Computed values

## Cs3RbCl4 in Im-3m
PBEsol results
atomic volume: 32.8 Å³/atom

## B₆As₂PSb₃ in P31m, No. 157
SevenNet-l3i5 (machine-learned potential) results
atomic volume: 15.3 Å³/atom

## CsRbTeSe₄ in Cm, No. 8, neutral Te antisite on the Se site (TeSe) (site 1 of 2), 28-atom cell, μ_i = μ_i(pure element)
r2SCAN+D4 results
remark: doubtful: it includes the strain energy of another functional's geometry
defect formation enthalpy ΔH_f: 0.21 eV

## ScInAl₂N₄ in I4̄, No. 82, In-site Si (SiIn), (001)-oriented, in-plane biaxial strain of -1%, 1 of 4 sites doped
PBEsol results
lattice constant a: 4.640 angstrom
lattice parameter c: 9.019 angstrom
average distance from the dopant site to its 4 nearest neighbors: 1.822 angstrom
relative change in volume per atom: -1.937 %

## CsZr₂As₂ in I4/mmm, No. 139
PET-OMAD-S (machine-learned potential) results
atomic volume: 30.4 Å³/atom

## Cr₅Te₃S₅ in Cm, No. 8
HSE06 results
calculated energy gap: 0.00 eV

## SnBi₂Te₄, free-standing 2D crystal
PBEsol results
lattice constant a: 4.363 angstrom
geometric thickness (center to center of the outermost atoms): 11.16 angstrom

## monoclinic HfO₂(001) slab, film thickness 5.2 Å
PBE results
average distance from each atom to its closest neighbor: 1.984 angstrom
film thickness measured between the outermost atomic centers: 4.480 angstrom
minimum distance between any two atoms: 1.973 angstrom

## Hf2TaC3 in Immm, neutral C vacancy (site 2 of 2), 30-atom cell, from the pure elements
PBEsol results
defect formation enthalpy ΔH_f: 1.16 eV

## SnGe3 in R3m, (11-20) surface, 6.4 Å film, hydrogen-capped
revPBE+D3(BJ) results
IP: 4.60 eV

## CdHgTe2 in R3m, neutral Cd-on-Hg antisite, 28-atom cell, from the pure elements
MACE-MPA-0 (machine-learned potential) results
defect formation enthalpy ΔH_f: -0.60 eV

## Li₄H₄SeSO₁₀ in P1, No. 1
PBEsol results
formation energy referenced to the P21 phases of Li₂H₂SeO₅ and Li₂H₂SO₅: 0.739 meV per atom